DFT results

With HSE06 on r2SCAN geometries, we obtain for an In atom (neighbours O at 2.00, 2.06, 2.17, 2.18 and 2.24 Å; nearest metal Zn at 3.09 Å; 4.73 Å from the defect) at an O vacancy holding two H (charge +1; as H2; the missing O was bonded to 2 In and 1 Ga; nearest metals In at 2.1 Å, Ga at 2.3 Å, In at 3.0 Å, Ga at 3.7 Å and Ga at 3.8 Å) in amorphous InGaZnO4 (remark: not checked against measurements; a learned potential made the glass; it may ionize in a larger cell; this method's Ga and In couplings were 30 to 70% too small in two measured radicals; the isotropic part lacks core polarization; this form is never the stable one in HSE06) an isotropic hyperfine constant A_iso of ¹¹⁵In of 155 MHz, a ¹¹⁵In hyperfine coupling tensor principal component (smallest in magnitude) of 154 MHz, a second-strongest principal hyperfine coupling to the indium-115 nucleus of 155 MHz and a largest-magnitude principal value of the ¹¹⁵In hyperfine tensor of 157 MHz.
With LAK on r2SCAN geometries, we obtain for an In atom (neighbours O at 2.10, 2.16, 2.18, 2.21, 2.23 and 2.45 Å; nearest metal Ga at 3.18 Å; 4.3 Å from the defect) at an O vacancy (charge +1; the missing O was bonded to 1 In and 2 Ga; nearest metals Ga at 1.8 Å, Ga at 2.0 Å, In at 2.3 Å, In at 3.3 Å and Ga at 3.5 Å) in indium gallium oxide (amorphous, 1 In per 2 Ga) (remark: not checked against measurements; a learned potential made the glass; it may ionize in a larger cell; the isotropic part lacks core polarization; this form is never the stable one in HSE06) an isotropic hyperfine constant A_iso of ¹¹⁵In of 113 MHz, a ¹¹⁵In hyperfine coupling tensor principal component (smallest in magnitude) of 111 MHz, a second-strongest principal hyperfine coupling to the indium-115 nucleus of 111 MHz and a largest-magnitude principal value of the ¹¹⁵In hyperfine tensor of 118 MHz.
With DFT (r2SCAN), we obtain for an In atom (neighbours O at 2.05, 2.12, 2.19 and 2.24 Å; H at 1.89 and 1.94 Å; nearest metal Zn at 2.96 Å; 1.83 Å from the defect) at an O vacancy holding two H (charge +1; as two H on metals; the missing O was bonded to 1 In, 1 Ga and 2 Zn; nearest metals In at 1.8 Å, Zn at 2.2 Å, Zn at 2.2 Å, Ga at 2.3 Å and Zn at 3.5 Å) in amorphous In-Ga-Zn oxide (In:Ga:Zn = 2:1:1) (remark: a learned potential made the glass; the structure isn't a minimum in HSE06; this method's Ga and In couplings were 30 to 70% too small in two measured radicals; the isotropic part lacks core polarization; this form is never the stable one in HSE06) an isotropic hyperfine constant A_iso of ¹¹⁵In of -381 MHz, a ¹¹⁵In hyperfine coupling tensor principal component (smallest in magnitude) of -360 MHz, a second-strongest principal hyperfine coupling to the indium-115 nucleus of -387 MHz and a largest-magnitude principal value of the ¹¹⁵In hyperfine tensor of -396 MHz.
With HSE06 on r2SCAN geometries, we obtain for an In atom (neighbours O at 2.12, 2.15, 2.17, 2.21 and 2.38 Å; H at 2.08 Å; nearest metal Ga at 2.92 Å; 2.08 Å from the defect) at an O vacancy holding one H (charge 0; as H on metal; the missing O was bonded to 2 In, 1 Ga and 1 Zn; nearest metals In at 1.9 Å, In at 2.0 Å, In at 2.6 Å, In at 2.8 Å and Ga at 3.4 Å) in amorphous indium gallium zinc oxide with an atomic ratio of In:Ga:Zn = 2:3:1 (remark: not checked against measurements; a learned potential made the glass; this method's Ga and In couplings were 30 to 70% too small in two measured radicals; the isotropic part lacks core polarization; this form is never the stable one in HSE06) an isotropic hyperfine constant A_iso of ¹¹⁵In of 37.7 MHz, a ¹¹⁵In hyperfine coupling tensor principal component (smallest in magnitude) of 36.7 MHz, a second-strongest principal hyperfine coupling to the indium-115 nucleus of 36.8 MHz and a largest-magnitude principal value of the ¹¹⁵In hyperfine tensor of 39.6 MHz.
With LAK on r2SCAN geometries, we obtain for an In atom (neighbours O at 2.10, 2.18, 2.32 and 2.35 Å; H at 2.04 Å; nearest metal Ga at 2.95 Å; 1.84 Å from the defect) at an O vacancy holding one H (charge 0; as H on metal; the missing O was bonded to 1 In, 1 Ga and 1 Zn; nearest metals Ga at 1.7 Å, In at 1.8 Å, Zn at 2.1 Å, Ga at 3.5 Å and Zn at 3.6 Å) in amorphous In-Ga-Zn oxide (In:Ga:Zn = 1:4:1) (remark: not checked against measurements; a learned potential made the glass; it may ionize in a larger cell; the isotropic part lacks core polarization; this form is never the stable one in HSE06) an isotropic hyperfine constant A_iso of ¹¹⁵In of 1593 MHz, a ¹¹⁵In hyperfine coupling tensor principal component (smallest in magnitude) of 1530 MHz, a second-strongest principal hyperfine coupling to the indium-115 nucleus of 1543 MHz and a largest-magnitude principal value of the ¹¹⁵In hyperfine tensor of 1706 MHz.
With HSE06 on r2SCAN geometries, we obtain for an In atom (neighbours O at 2.05, 2.08, 2.12, 2.25 and 2.47 Å; nearest metal Zn at 2.94 Å; 6.4 Å from the defect) at an O vacancy holding one H (charge 0; as H on metal; the missing O was bonded to 3 In and 1 Zn; nearest metals Zn at 1.9 Å, In at 2.5 Å, Zn at 2.6 Å, In at 2.6 Å and In at 2.8 Å) in amorphous indium gallium zinc oxide with an atomic ratio of In:Ga:Zn = 5:1:6 (remark: not checked against measurements; a learned potential made the glass; the structure isn't a minimum in HSE06; it may ionize in a larger cell; this method's Ga and In couplings were 30 to 70% too small in two measured radicals; the isotropic part lacks core polarization; this form is never the stable one in HSE06) an isotropic hyperfine constant A_iso of ¹¹⁵In of 128 MHz, a ¹¹⁵In hyperfine coupling tensor principal component (smallest in magnitude) of 126 MHz, a second-strongest principal hyperfine coupling to the indium-115 nucleus of 127 MHz and a largest-magnitude principal value of the ¹¹⁵In hyperfine tensor of 130 MHz.
Calculations on an In atom (neighbours O at 2.15, 2.16, 2.18, 2.26, 2.28 and 2.31 Å; nearest metal In at 3.14 Å; 2.4 Å from the defect) at an O vacancy holding one H (charge 0; as H on metal; the missing O was bonded to 1 In and 2 Ga; nearest metals In at 1.9 Å, Zn at 2.0 Å, In at 2.4 Å, In at 2.5 Å and Ga at 3.4 Å) in amorphous indium gallium zinc oxide with an atomic ratio of In:Ga:Zn = 4:1:1 with HSE06 on r2SCAN geometries (remark: not checked against measurements; a learned potential made the glass; the structure isn't a minimum in HSE06; this method's Ga and In couplings were 30 to 70% too small in two measured radicals; the isotropic part lacks core polarization; this form is never the stable one in HSE06) yield an isotropic hyperfine constant A_iso of ¹¹⁵In of -30.5 MHz, a ¹¹⁵In hyperfine coupling tensor principal component (smallest in magnitude) of -28.8 MHz, a second-strongest principal hyperfine coupling to the indium-115 nucleus of -30.9 MHz and a largest-magnitude principal value of the ¹¹⁵In hyperfine tensor of -31.8 MHz.
With HSE06 on r2SCAN geometries, we obtain for an In atom (neighbours O at 2.05, 2.06, 2.18, 2.19 and 2.30 Å; nearest metal Zn at 3.07 Å; 3.55 Å from the defect) at interstitial H (charge 0; as H on metal; nearest metals Zn at 1.7 Å, Zn at 2.0 Å, Zn at 3.0 Å, Zn at 3.2 Å and In at 3.3 Å) in amorphous indium gallium zinc oxide with an atomic ratio of In:Ga:Zn = 1:1:4 (remark: a learned potential made the glass; the structure isn't a minimum in HSE06; this method's Ga and In couplings were 30 to 70% too small in two measured radicals; the isotropic part lacks core polarization; this form is never the stable one in HSE06) an isotropic hyperfine constant A_iso of ¹¹⁵In of -20.3 MHz, a ¹¹⁵In hyperfine coupling tensor principal component (smallest in magnitude) of -19.7 MHz, a second-strongest principal hyperfine coupling to the indium-115 nucleus of -20.5 MHz and a largest-magnitude principal value of the ¹¹⁵In hyperfine tensor of -20.7 MHz.
With LAK on r2SCAN geometries, we obtain for an In atom (neighbours O at 2.08, 2.10, 2.14, 2.27 and 2.32 Å; nearest metal In at 3.23 Å; 3.03 Å from the defect) at interstitial H (charge 0; as H on metal; nearest metals Zn at 1.7 Å, In at 2.1 Å, Zn at 2.4 Å, Zn at 2.9 Å and In at 3.0 Å) in indium zinc oxide (amorphous, 1 In per 1 Zn) (remark: a learned potential made the glass; the structure isn't a minimum in HSE06; the isotropic part lacks core polarization; this form is never the stable one in HSE06) an isotropic hyperfine constant A_iso of ¹¹⁵In of -51.2 MHz, a ¹¹⁵In hyperfine coupling tensor principal component (smallest in magnitude) of -50.1 MHz, a second-strongest principal hyperfine coupling to the indium-115 nucleus of -50.5 MHz and a largest-magnitude principal value of the ¹¹⁵In hyperfine tensor of -53.0 MHz.
With LAK on r2SCAN geometries, we obtain for an In atom (neighbours O at 2.05, 2.10, 2.10, 2.20 and 2.20 Å; nearest metal Zn at 2.98 Å; 5.02 Å from the defect) at an O vacancy (charge +1; the missing O was bonded to 3 In and 1 Ga; nearest metals In at 2.0 Å, In at 2.2 Å, In at 2.3 Å, Ga at 2.9 Å and Zn at 3.2 Å) in amorphous indium gallium zinc oxide with an atomic ratio of In:Ga:Zn = 3:1:2 (remark: not checked against measurements; a learned potential made the glass; the isotropic part lacks core polarization; this form is never the stable one in HSE06) an isotropic hyperfine constant A_iso of ¹¹⁵In of 25.2 MHz, a ¹¹⁵In hyperfine coupling tensor principal component (smallest in magnitude) of 23.7 MHz, a second-strongest principal hyperfine coupling to the indium-115 nucleus of 24.1 MHz and a largest-magnitude principal value of the ¹¹⁵In hyperfine tensor of 27.8 MHz.
With HSE06 on r2SCAN geometries, we obtain for an In atom (neighbours O at 2.06, 2.08, 2.09, 2.12 and 2.17 Å; nearest metal Ga at 3.13 Å; 4.52 Å from the defect) at an O vacancy (charge +1; the missing O was bonded to 3 Ga; nearest metals Ga at 1.7 Å, Ga at 2.7 Å, Ga at 2.7 Å, Ga at 3.2 Å and Ga at 3.3 Å) in indium gallium oxide (amorphous, 1 In per 5 Ga) (remark: not checked against measurements; a learned potential made the glass; this method's Ga and In couplings were 30 to 70% too small in two measured radicals; the isotropic part lacks core polarization; this form is never the stable one in HSE06) an isotropic hyperfine constant A_iso of ¹¹⁵In of 215 MHz, a ¹¹⁵In hyperfine coupling tensor principal component (smallest in magnitude) of 210 MHz, a second-strongest principal hyperfine coupling to the indium-115 nucleus of 210 MHz and a largest-magnitude principal value of the ¹¹⁵In hyperfine tensor of 226 MHz.
With DFT (r2SCAN), we obtain for an In atom (neighbours O at 2.13, 2.17, 2.18, 2.18, 2.28 and 2.47 Å; nearest metal In at 3.09 Å; 4.49 Å from the defect) at an O vacancy (charge +1; the missing O was bonded to 2 In, 1 Ga and 1 Zn; nearest metals Ga at 1.8 Å, Zn at 1.9 Å, In at 2.7 Å, In at 2.7 Å and Zn at 3.3 Å) in amorphous indium gallium zinc oxide with an atomic ratio of In:Ga:Zn = 2:1:2 (remark: not checked against measurements; a learned potential made the glass; this method's Ga and In couplings were 30 to 70% too small in two measured radicals; the isotropic part lacks core polarization; this form is never the stable one in HSE06) an isotropic hyperfine constant A_iso of ¹¹⁵In of 72.2 MHz, a ¹¹⁵In hyperfine coupling tensor principal component (smallest in magnitude) of 70.6 MHz, a second-strongest principal hyperfine coupling to the indium-115 nucleus of 70.8 MHz and a largest-magnitude principal value of the ¹¹⁵In hyperfine tensor of 75.1 MHz.
With DFT (r2SCAN), we obtain for an In atom (neighbours O at 2.06, 2.08, 2.14 and 2.26 Å; nearest metal Zn at 2.99 Å; 3.03 Å from the defect) with the most spin in its sphere at an O vacancy holding one H (charge 0; as H on metal; the missing O was bonded to 1 In and 2 Zn; nearest metals Zn at 1.8 Å, Zn at 2.2 Å, Zn at 2.8 Å, In at 3.0 Å and Zn at 3.3 Å) in amorphous indium gallium zinc oxide with an atomic ratio of In:Ga:Zn = 1:1:2 (remark: not checked against measurements; a learned potential made the glass; it may ionize in a larger cell; this method's Ga and In couplings were 30 to 70% too small in two measured radicals; the isotropic part lacks core polarization; this form is never the stable one in HSE06) an isotropic hyperfine constant A_iso of ¹¹⁵In of 2489 MHz, a ¹¹⁵In hyperfine coupling tensor principal component (smallest in magnitude) of 2422 MHz, a second-strongest principal hyperfine coupling to the indium-115 nucleus of 2428 MHz and a largest-magnitude principal value of the ¹¹⁵In hyperfine tensor of 2617 MHz.
Calculations on an In atom (neighbours O at 2.08, 2.13, 2.18, 2.28, 2.29 and 2.30 Å; nearest metal In at 3.26 Å; 4.43 Å from the defect) at an O vacancy (charge +1; the missing O was bonded to 2 In and 2 Ga; nearest metals Ga at 1.8 Å, Ga at 2.2 Å, In at 2.5 Å, In at 2.6 Å and In at 3.6 Å) in indium gallium oxide (amorphous, 3 In per 1 Ga) with LAK on r2SCAN geometries (remark: not checked against measurements; a learned potential made the glass; it may ionize in a larger cell; the isotropic part lacks core polarization; this form is never the stable one in HSE06) yield an isotropic hyperfine constant A_iso of ¹¹⁵In of 78.0 MHz, a ¹¹⁵In hyperfine coupling tensor principal component (smallest in magnitude) of 76.0 MHz, a second-strongest principal hyperfine coupling to the indium-115 nucleus of 76.0 MHz and a largest-magnitude principal value of the ¹¹⁵In hyperfine tensor of 81.0 MHz.